Computed values

| formula | symmetry | system | theory | result |
|---|---|---|---|---|
| N1 O3 Ta2 | Pn-3m, cubic | - | r2SCAN meta-GGA | density ρ 11.52 g/cm³; formation energy ΔEcp relative to the most competing phases 397 meV/atom; atomisation energy per atom 7.05 eV/atom; density of states at the Fermi level 0.51 per eV per atom |
| Ba1 Cu2 Se2 Sn1 Te2 | P3121, trigonal | ISPIN = 1 | r2SCAN+rVV10 | density ρ 5.70 g/cm³; atomisation energy per atom 3.77 eV/atom |